DFT results

- ZnO, N–Ag defect pair (N_O–Ag_Zn), charge +1, spin 1/2, about Cs symmetry, nucleus: Zn with 4 O at 1.92 to 2.10 Å, 2.83 Å from the atom with the most spin, mean of 2 alike: DD-PBE0 on HSE06 geometries (remark: this charge is never the stable one; the ground state is unsure; the isotropic part lacks core polarization) ⁶⁷Zn Fermi contact parameter a 10.0 MHz, ⁶⁷Zn anisotropic hyperfine constant b (A∥ = a + 2b) 2.08 MHz
- InGaZnO4 (P2/m), W on In's site next to Zn on Ga's site, Ga and Zn ordered in rows, charge +1, spin 1/2, on the In site with 6 O at a mean 2.19 Å, about C1 symmetry, nucleus: Zn with 4 O at 1.96 to 2.04 Å, 3.61 Å from the atom with the most spin: r2SCAN on HSE06 geometries (remark: the isotropic part lacks core polarization) ⁶⁷Zn Fermi contact parameter a 5.93 MHz, ⁶⁷Zn anisotropic hyperfine constant b (A∥ = a + 2b) 0.30 MHz
- Si, Li–Zn defect pair (Li_i–Zn_Si), charge 0, spin 1/2, about C1 symmetry, nucleus: Zn with 4 Si at 2.31 to 2.50 Å and 1 Li at 2.38 Å, part of the defect, 2.5 Å from the atom with the most spin: HSE06 (remark: probably depends on the cell's size; the isotropic part lacks core polarization) ⁶⁷Zn Fermi contact parameter a -11.8 MHz, ⁶⁷Zn anisotropic hyperfine constant b (A∥ = a + 2b) 7.55 MHz
- AlN, Zr–Zn defect pair (Zr_Al–Zn_Al), charge +1, spin 1/2, about Cs symmetry, nucleus: Zn with 4 N at 1.96 to 2.18 Å, part of the defect, 2.18 Å from the atom with the most spin: HSE06 (remark: the isotropic part lacks core polarization) ⁶⁷Zn Fermi contact parameter a -54.7 MHz, ⁶⁷Zn anisotropic hyperfine constant b (A∥ = a + 2b) 9.35 MHz
- rutile GeO2, substitutional Zn on the Ge site (Zn_Ge), charge -1, spin 1/2, about D2h symmetry, nucleus: Zn with 6 O at 1.95 to 2.02 Å, part of the defect and with the most spin: DD-PBE0 on HSE06 geometries (remark: the isotropic part lacks core polarization) ⁶⁷Zn Fermi contact parameter a -70.3 MHz, ⁶⁷Zn anisotropic hyperfine constant b (A∥ = a + 2b) -25.4 MHz
- 3C-SiC (F-43m), Zn on Si's site, 3C polytype, charge 0, spin 1, about C3v symmetry, nucleus: Zn with 4 C at 1.96 to 2.09 Å, part of the defect, 2.08 Å from the atom with the most spin: PBEsol on HSE06 geometries (remark: the isotropic part lacks core polarization) ⁶⁷Zn Fermi contact parameter a -15.3 MHz, ⁶⁷Zn anisotropic hyperfine constant b (A∥ = a + 2b) -4.98 MHz
- BN (F-43m, no. 216), substitutional zinc impurity at the boron site, charge 0, spin 1/2, about C3v symmetry, nucleus: Zn with 4 N at 1.80 to 1.86 Å, part of the defect, 1.86 Å from the atom with the most spin: PBEsol on HSE06 geometries (remark: the isotropic part lacks core polarization) ⁶⁷Zn Fermi contact parameter a -13.4 MHz, ⁶⁷Zn anisotropic hyperfine constant b (A∥ = a + 2b) 13.9 MHz
- GaN, vacancy–Zn defect pair (V_Ga–Zn_Ga), charge -1, spin 3/2, about C1 symmetry, nucleus: Zn with 4 N at 1.97 to 2.04 Å, part of the defect, 1.97 Å from the atom with the most spin: PBEsol on HSE06 geometries (remark: the isotropic part lacks core polarization) ⁶⁷Zn Fermi contact parameter a -6.25 MHz, ⁶⁷Zn anisotropic hyperfine constant b (A∥ = a + 2b) -1.10 MHz